Li2O [Pnma] | PBEsol | E_f: -1.8 eV atom⁻¹ [observed: Li2O (fluorite type, Fm-3m): formation enthalpy = -142.4 kcal/mol (298 K)]
MoNb2Ti [Fm-3m] | SevenNet-0 (machine-learned potential) | E_f: -0.1 eV atom⁻¹